First-principles data

When B diffusion along the coincidence interface of Mo(001) with TiN(001) (matched at 8:9 surface cells, rotated by 45°, TiN strained by -0.7% and -0.7%) is calculated with GGA-PBEsol (remark: the same calculation in r2SCAN missed its lab check; an idealized interface), the diffusion barrier of interstitial B along [010] is 1.50 eV and the diffusion barrier of interstitial B along [-100] is 1.50 eV.